Simulation summary

compound	space group	system	theory	theoretical band gap Eg [eV]	observed
zirconium diselenide (ZrSe2)	#14	-	PBE0@PBE	1.71	ZrSe2 (1T, P-3m1): band gap = 1.1 eV
GeSb2Te4	-	sheet	revPBE	0.40	-